DFT results

Formula & Symmetry & Case & Theory & Remark & Result \\
\hline
W3Mo5N8 & P-3m1 & (0001) biaxial strain, ε_∥ = -3%, ε_⊥ = 0 & DFT-r2SCAN & - & mean distance to the closest neighbouring atom 2.124 Å; shortest W–neighbor distance in the first coordination shell 2.098 Å; largest W–ligand distance in the first coordination shell 2.181 Å \\
Fe2Pd3Ag3 & P4mm & keeping the Fe2Co3Ag3 lattice & DFT-PBE & - & mean distance to the closest neighbouring atom 2.636 Å; first-shell ⟨d⟩ at the Pd site 2.670 Å \\
CaCl2 & Fm-3m & applied [110]–[001] shear of +2.25% & DFT-PBEsol & - & mean distance to the closest neighbouring atom 2.845 Å; shortest Cl–neighbor distance in the first coordination shell 2.845 Å; largest Cl–ligand distance in the first coordination shell 2.892 Å \\
SrPbTi2O6 & Pmm2 & +2.4% biaxial strain in the (100) plane, other dimensions held & DFT-PBEsol & - & mean distance to the closest neighbouring atom 2.024 Å; shortest Pb–neighbor distance in the first coordination shell 2.473 Å; largest Pb–ligand distance in the first coordination shell 2.535 Å \\
SnTiS2Se2 & P3m1 & +1% biaxial strain in the (0001) plane, other dimensions held & rVV10 & - & mean distance to the closest neighbouring atom 2.598 Å; shortest Ti–neighbor distance in the first coordination shell 2.481 Å; largest Ti–ligand distance in the first coordination shell 2.652 Å \\
NiPd3 & Pm-3m & keeping the Al3Ni lattice & DFT-PBE & - & mean distance to the closest neighbouring atom 2.719 Å; mean Pd-site bond distance (CN = 12) 2.719 Å \\
HfZrTi2O8 & C222 & (001) biaxial strain, ε_∥ = +1.5%, ε_⊥ = 0 & DFT-PBEsol & - & mean distance to the closest neighbouring atom 1.997 Å; shortest Ti–neighbor distance in the first coordination shell 1.985 Å; largest Ti–ligand distance in the first coordination shell 1.996 Å \\
RbLaSn2S6 & P4/mmm & on the lattice of RbLaTi2S6 & DFT-PBEsol & - & mean distance to the closest neighbouring atom 2.535 Å; mean Sn-site bond distance (CN = 6) 2.407 Å \\
SnGeSi4N8 & Pm & ε = +2.4% along [100], all other strain components zero & DFT-PBE & - & mean distance to the closest neighbouring atom 1.783 Å; shortest Sn–neighbor distance in the first coordination shell 1.960 Å; largest Sn–ligand distance in the first coordination shell 2.049 Å \\
CuTi & Pm-3m & keeping the CuZr lattice & DFT-PBEsol & - & mean distance to the closest neighbouring atom 2.790 Å; mean Ti-site bond distance (CN = 8) 2.790 Å \\
InGaSe2 & - & two-dimensional structure & DFT-PBEsol & - & mean distance to the closest neighbouring atom 2.554 Å; out-of-plane distance between the outermost atoms 5.093 Å; a 3.863 Å; mean Se-site bond distance (CN = 3) 2.555 Å \\
BaCdF2Cl2 & R-3m & - & DFT-PBEsol & doubtful & mean distance to the closest neighbouring atom 2.469 Å; unit cell dimension c 20.19 Å; mean Cd-site bond distance (CN = 2) 2.372 Å \\
NbSe2 & - & two-dimensional structure, both in-plane lattice constants changed by +1.5% & DFT (LDA) & - & mean distance to the closest neighbouring atom 2.586 Å; out-of-plane distance between the outermost atoms 3.297 Å; shortest Se–neighbor distance in the first coordination shell 2.586 Å; largest Se–ligand distance in the first coordination shell 2.586 Å \\
AlB5N6 & R32 & ε = +1.6% along [11-20], all other strain components zero & PBE+D3(BJ) & - & mean distance to the closest neighbouring atom 1.495 Å; shortest B–neighbor distance in the first coordination shell 1.419 Å; largest B–ligand distance in the first coordination shell 1.532 Å \\
WMoP3Sb & Cm & on the lattice of WMoP3As & DFT-r2SCAN & - & mean distance to the closest neighbouring atom 2.329 Å; mean Sb-site bond distance (CN = 4) 2.571 Å \\
ScAlO3 & C2/m & keeping the ScGaO3 lattice & DFT-PBEsol & - & mean distance to the closest neighbouring atom 1.852 Å; mean Al-site bond distance (CN = 4) 1.809 Å \\
YScIn2N4 & Pmmm & ε = +3% along [001], all other strain components zero & DFT-PBEsol & - & mean distance to the closest neighbouring atom 2.323 Å; shortest N–neighbor distance in the first coordination shell 2.294 Å; largest N–ligand distance in the first coordination shell 2.429 Å \\
Pb2ZrTiO6 & P4/mmm & keeping the Ca2ZrTiO6 lattice & DFT-PBE & - & mean distance to the closest neighbouring atom 2.134 Å; mean Pb-site bond distance (CN = 12) 2.846 Å \\
RuNiGeSi & Pm & keeping the CoNiGeSi lattice & DFT-PBEsol & - & mean distance to the closest neighbouring atom 2.289 Å; first-shell ⟨d⟩ at the Ru site 2.480 Å \\
CrPtAs & P-62m & keeping the CrNiAs lattice & DFT-PBE & - & mean distance to the closest neighbouring atom 2.392 Å; mean Pt-site bond distance (CN = 4) 2.381 Å \\
SnHgSeTe & - & two-dimensional structure, both in-plane lattice constants changed by +2.25% & DFT-PBEsol & - & mean distance to the closest neighbouring atom 2.776 Å; out-of-plane distance between the outermost atoms 4.850 Å; shortest Te–neighbor distance in the first coordination shell 2.730 Å; largest Te–ligand distance in the first coordination shell 2.730 Å \\
MgSiN2 & P3m1 & keeping the MgGeN2 lattice & DFT-r2SCAN & - & mean distance to the closest neighbouring atom 1.820 Å; first-shell ⟨d⟩ at the Si site 1.653 Å \\
NiAuSn8 & C222 & (001) biaxial strain, ε_∥ = +2%, ε_⊥ = 0 & DFT (LDA) & - & mean distance to the closest neighbouring atom 2.710 Å; shortest Ni–neighbor distance in the first coordination shell 2.693 Å; largest Ni–ligand distance in the first coordination shell 2.694 Å \\
GaAlSe3 & C2/m & (001) biaxial strain, ε_∥ = +2%, ε_⊥ = 0 & DFT-PBE & - & mean distance to the closest neighbouring atom 2.493 Å; shortest Al–neighbor distance in the first coordination shell 2.563 Å; largest Al–ligand distance in the first coordination shell 2.699 Å \\